oxygen vacancy near the a-HfO2/a-InGa3Zn2O8 interface (d_int = 0.7 Å (in a-InGa3Zn2O8, from interface #2)) was studied in HISS (remark: one site in one model; a metastable level in HSE06; the glass itself may hold the carrier; the same calculation in HSE06 missed its lab check), where its transition level above valence band of amorphous InGa3Zn2O8 (+1/0) equals 3.18 eV.
Within HISS, defect complex of an oxygen vacancy and an added nitrogen atom near the a-Al2O3/a-InGa3Zn2O8 heterointerface (d_int = 0.3 Å (in a-InGa3Zn2O8, from interface #1)) (remark: one site in one model; a nearby site is lower; a lower state of another sort isn't counted; includes a wider rearrangement of the stack; the same calculation in HSE06 missed its lab check) is found to have a transition level above valence band of amorphous InGa3Zn2O8 (+4/+3) of 1.86 eV and a transition level above valence band of amorphous InGa3Zn2O8 (+3/+2) of 2.27 eV.